SnSiO4 (P-42_1m), neutral antisite tin on the silicon sublattice, 24-atom supercell
functional: PBE+D3(BJ)
calculated largest Eg near the Fermi energy: 1.772 eV
calculated energy separation between the highest filled and lowest empty states: 1.772 eV

Ga2AlP3 (I-4m2), neutral Ga-on-Al antisite, 30-atom cell
functional: DFT (PBEsol)
average outward displacement of the defect's nearest neighbors: -0.006 Å
maximum atomic displacement in the host lattice: 0.006 Å